Calculated properties

formula; symmetry; theory; formation energy [eV per atom]
ordered In0.25Ga0.75P0.75As0.25; R3m; r2SCAN; -0.4
CrNi6Sn; P4/mmm; r2SCAN; 0.0
C3H3IN2O3; P21/m; r2SCAN+D3(BJ); -0.1
RuPdGe2Si2; R-3m; RPA@r2SCAN; -0.1